formula & symmetry & theory & remark & energy of mixing from LiAg3TiSe4 and LiAg3TiS4 in the P-43m structure [meV/atom] \\
\hline
LiAg3TiSe2S2 & Cmm2 & SevenNet-0+D3(BJ) (machine-learned potential) & doubtful: the cell and its end members may not have kept one structure & -10.99 \\